DFT results

We ran hybrid DFT (HSE06) on a La atom occupying a Zr lattice site neighboring a Cl atom occupying an O lattice site in monoclinic ZrO2 (space group No. 14) (minimum-energy configuration at every charge state) (remark: its two charges lie on unlike sites or axes; not checked against measurements) and found that its Fermi level above E_V at which the stable charge state changes between +2 and 0, for a hydrostatic volume change of -1.5% is 0.723 eV, its Fermi level above E_V at which the stable charge state changes between +2 and 0, for a hydrostatic volume change of +1.5% is 0.793 eV, its (+2/0) charge transition level above the VBM at +2% biaxial strain in the (001) plane is 0.632 eV, its Fermi level above E_V at which the stable charge state changes between +2 and 0, at -1% strain under uniaxial stress along [100] is 0.744 eV and its Fermi level above E_V at which the stable charge state changes between +2 and 0, at +1% strain under uniaxial stress along [100] is 0.768 eV. When an Al vacancy neighboring a Mg atom occupying an Al lattice site in alpha-Al2O3 (minimum-energy configuration at every charge state) is calculated with hybrid DFT (HSE06) (remark: the pair may not be bound; the supercell may bias an open shell's anisotropy; not checked against measurements), the Fermi level above E_V at which the stable charge state changes between -2 and -3, for a hydrostatic volume change of -1.5% is 1.882 eV, the Fermi level above E_V at which the stable charge state changes between -2 and -3, for a hydrostatic volume change of +1.5% is 1.824 eV, the (-2/-3) charge transition level above the VBM at -2% biaxial strain in the (001) plane is 1.859 eV, the Fermi level above E_V at which the stable charge state changes between -2 and -3, for the lowest-energy defect orientation at -1% strain under uniaxial stress along [100] is 1.850 eV and the Fermi level above E_V at which the stable charge state changes between -2 and -3, for the lowest-energy defect orientation at +1% strain under uniaxial stress along [100] is 1.826 eV. We ran hybrid DFT (HSE06) on Pd on Sn's site in rutile SnO2 (space group P42/mnm) (in its lowest form at each charge) (remark: the supercell may bias an open shell's anisotropy; not checked against measurements) and found that its Fermi level above E_V at which the stable charge state changes between +1 and 0, for a hydrostatic volume change of -1.5% is 0.227 eV, its Fermi level above E_V at which the stable charge state changes between +1 and 0, for a hydrostatic volume change of +1.5% is 0.246 eV, its (+1/0) charge transition level above the VBM at -2% biaxial strain in the (001) plane is 0.304 eV, its (+1/0) charge transition level above the VBM at +2% biaxial strain in the (001) plane is 0.195 eV, its Fermi level above E_V at which the stable charge state changes between +1 and 0, at -1% strain under uniaxial stress along [100] is 0.243 eV and its Fermi level above E_V at which the stable charge state changes between +1 and 0, at +1% strain under uniaxial stress along [100] is 0.232 eV. When a Ga atom occupying a Si lattice site neighboring an Al atom occupying a Si lattice site in alpha-quartz SiO2 (space group No. 154) (minimum-energy configuration at every charge state) is calculated with hybrid DFT (HSE06) (remark: the pair may not be bound; the supercell may bias an open shell's anisotropy; not checked against measurements), the Fermi level above E_V at which the stable charge state changes between -1 and -2, for a hydrostatic volume change of -1.5% is 3.376 eV, the Fermi level above E_V at which the stable charge state changes between -1 and -2, for a hydrostatic volume change of +1.5% is 3.390 eV, the (-1/-2) charge transition level above the VBM at -2% biaxial strain in the (001) plane is 3.382 eV, the (-1/-2) charge transition level above the VBM at +2% biaxial strain in the (001) plane is 3.383 eV, the Fermi level above E_V at which the stable charge state changes between -1 and -2, for the lowest-energy defect orientation at -1% strain under uniaxial stress along [100] is 3.381 eV and the Fermi level above E_V at which the stable charge state changes between -1 and -2, for the lowest-energy defect orientation at +1% strain under uniaxial stress along [100] is 3.374 eV. When a Mg atom occupying a Si lattice site neighboring an As atom occupying a Si lattice site in 4H-SiC (space group No. 186) (minimum-energy configuration at every charge state) is calculated with hybrid DFT (HSE06) (remark: not checked against measurements), the Fermi level above E_V at which the stable charge state changes between 0 and -1, for a hydrostatic volume change of -1.5% is 0.861 eV, the Fermi level above E_V at which the stable charge state changes between 0 and -1, for a hydrostatic volume change of +1.5% is 0.853 eV, the (0/-1) charge transition level above the VBM at -2% biaxial strain in the (001) plane is 0.847 eV, the (0/-1) charge transition level above the VBM at +2% biaxial strain in the (001) plane is 0.722 eV, the Fermi level above E_V at which the stable charge state changes between 0 and -1, for the lowest-energy defect orientation at -1% strain under uniaxial stress along [100] is 0.829 eV and the Fermi level above E_V at which the stable charge state changes between 0 and -1, for the lowest-energy defect orientation at +1% strain under uniaxial stress along [100] is 0.836 eV. We ran hybrid DFT (HSE06) on a Ge atom occupying a La lattice site neighboring a F atom occupying an O lattice site in A-type La2O3 (minimum-energy configuration at every charge state) (remark: its two charges lie on unlike sites or axes; not checked against measurements) and found that its Fermi level above E_V at which the stable charge state changes between +2 and 0, for a hydrostatic volume change of -1.5% is 3.381 eV, its Fermi level above E_V at which the stable charge state changes between +2 and 0, for a hydrostatic volume change of +1.5% is 3.353 eV, its (+2/0) charge transition level above the VBM at -2% biaxial strain in the (001) plane is 3.495 eV, its (+2/0) charge transition level above the VBM at +2% biaxial strain in the (001) plane is 3.147 eV, its Fermi level above E_V at which the stable charge state changes between +2 and 0, for the lowest-energy defect orientation at -1% strain under uniaxial stress along [100] is 3.348 eV and its Fermi level above E_V at which the stable charge state changes between +2 and 0, for the lowest-energy defect orientation at +1% strain under uniaxial stress along [100] is 3.347 eV. We ran hybrid DFT (HSE06) on Hf on Al's site next to Mg on Al's site in wurtzite AlN (space group P63mc) (in its lowest form at each charge) (remark: its two charges lie on unlike sites or axes; not checked against measurements) and found that its Fermi level above E_V at which the stable charge state changes between +1 and 0, for a hydrostatic volume change of -1.5% is 0.217 eV, its Fermi level above E_V at which the stable charge state changes between +1 and 0, for a hydrostatic volume change of +1.5% is 0.254 eV, its (+1/0) charge transition level above the VBM at -2% biaxial strain in the (001) plane is 0.329 eV, its (+1/0) charge transition level above the VBM at +2% biaxial strain in the (001) plane is 0.126 eV, its Fermi level above E_V at which the stable charge state changes between +1 and 0, for the lowest-energy defect orientation at -1% strain under uniaxial stress along [100] is 0.255 eV and its Fermi level above E_V at which the stable charge state changes between +1 and 0, for the lowest-energy defect orientation at +1% strain under uniaxial stress along [100] is 0.208 eV. When a Zn atom occupying a Ga lattice site neighboring a Ca atom occupying a Ga lattice site in monoclinic Ga2O3 (minimum-energy configuration at every charge state) is calculated with hybrid DFT (HSE06) (remark: the pair may not be bound; the supercell may bias an open shell's anisotropy; its two charges lie on unlike sites or axes; not checked against measurements), the Fermi level above E_V at which the stable charge state changes between -1 and -2, for a hydrostatic volume change of -1.5% is 1.561 eV, the Fermi level above E_V at which the stable charge state changes between -1 and -2, for a hydrostatic volume change of +1.5% is 1.540 eV, the (-1/-2) charge transition level above the VBM at -2% biaxial strain in the (001) plane is 1.524 eV, the (-1/-2) charge transition level above the VBM at +2% biaxial strain in the (001) plane is 1.549 eV, the Fermi level above E_V at which the stable charge state changes between -1 and -2, at -1% strain under uniaxial stress along [100] is 1.538 eV and the Fermi level above E_V at which the stable charge state changes between -1 and -2, at +1% strain under uniaxial stress along [100] is 1.567 eV. We ran hybrid DFT (HSE06) on a Ge vacancy neighboring a Sb atom occupying a Ge lattice site in rutile GeO2 (space group No. 136) (minimum-energy configuration at every charge state) (remark: the supercell may bias an open shell's anisotropy; not checked against measurements) and found that its Fermi level above E_V at which the stable charge state changes between -2 and -3, for a hydrostatic volume change of -1.5% is 1.804 eV, its Fermi level above E_V at which the stable charge state changes between -2 and -3, for a hydrostatic volume change of +1.5% is 1.740 eV, its (-2/-3) charge transition level above the VBM at -2% biaxial strain in the (001) plane is 1.836 eV, its (-2/-3) charge transition level above the VBM at +2% biaxial strain in the (001) plane is 1.716 eV, its Fermi level above E_V at which the stable charge state changes between -2 and -3, for the lowest-energy defect orientation at -1% strain under uniaxial stress along [100] is 1.799 eV and its Fermi level above E_V at which the stable charge state changes between -2 and -3, for the lowest-energy defect orientation at +1% strain under uniaxial stress along [100] is 1.781 eV. We ran hybrid DFT (HSE06) on N on O's site next to a vacancy of La in rhombohedral LaAlO3 (space group R-3c) (in its lowest form at each charge) (remark: rough, as the host's stress is far from linear; the supercell may bias an open shell's anisotropy; its two charges lie on unlike sites or axes; not checked against measurements) and found that its Fermi level above E_V at which the stable charge state changes between +1 and -3, for a hydrostatic volume change of -1.5% is 2.021 eV, its Fermi level above E_V at which the stable charge state changes between +1 and -3, for a hydrostatic volume change of +1.5% is 2.024 eV, its (+1/-3) charge transition level above the VBM at +2% biaxial strain in the (001) plane is 1.957 eV and its Fermi level above E_V at which the stable charge state changes between +1 and -3, for the lowest-energy defect orientation at -1% strain under uniaxial stress along [100] is 1.945 eV. We ran hybrid DFT (HSE06) on Nb on Hf's site next to interstitial O in monoclinic HfO2 (space group P21/c) (in its lowest form at each charge) (remark: the supercell may bias an open shell's anisotropy; not checked against measurements) and found that its Fermi level above E_V at which the stable charge state changes between -1 and -2, for a hydrostatic volume change of -1.5% is 4.310 eV, its Fermi level above E_V at which the stable charge state changes between -1 and -2, for a hydrostatic volume change of +1.5% is 4.188 eV, its (-1/-2) charge transition level above the VBM at -2% biaxial strain in the (001) plane is 4.397 eV, its (-1/-2) charge transition level above the VBM at +2% biaxial strain in the (001) plane is 4.140 eV, its Fermi level above E_V at which the stable charge state changes between -1 and -2, at -1% strain under uniaxial stress along [100] is 4.288 eV and its Fermi level above E_V at which the stable charge state changes between -1 and -2, at +1% strain under uniaxial stress along [100] is 4.191 eV. We ran hybrid DFT (HSE06) on a Mg atom occupying a Si lattice site neighboring a Hf atom occupying a Si lattice site in β-Si3N4 (minimum-energy configuration at every charge state) (remark: the supercell may bias an open shell's anisotropy; its two charges lie on unlike sites or axes; not checked against measurements) and found that its Fermi level above E_V at which the stable charge state changes between 0 and -1, for a hydrostatic volume change of -1.5% is 0.868 eV, its Fermi level above E_V at which the stable charge state changes between 0 and -1, for a hydrostatic volume change of +1.5% is 0.791 eV, its (0/-1) charge transition level above the VBM at -2% biaxial strain in the (001) plane is 0.476 eV, its (0/-1) charge transition level above the VBM at +2% biaxial strain in the (001) plane is 1.218 eV, its Fermi level above E_V at which the stable charge state changes between 0 and -1, for the lowest-energy defect orientation at -1% strain under uniaxial stress along [100] is 0.723 eV and its Fermi level above E_V at which the stable charge state changes between 0 and -1, for the lowest-energy defect orientation at +1% strain under uniaxial stress along [100] is 0.857 eV.